1. monoclinic HfO2 (P21/c), (001) surface, 7.9 Å film: MACE-MPA-0 (machine-learned potential) E_surf 1.1 J m⁻²